First-principles data

When MgS4Te2Zn5 (space group P3m1, no. 156) (+4.5% biaxial strain in the (0001) plane) is calculated with GGA-PBEsol, the lattice constant a is 4.149 Å, the lattice constant c is 19.34 Å, the density is 4.231 g/cm³, the mean distance to the nearest neighbour is 2.412 Å, the shortest distance from Te to its first shell of neighbours is 2.597 Å and the longest distance from Te to its first shell of neighbours is 2.777 Å.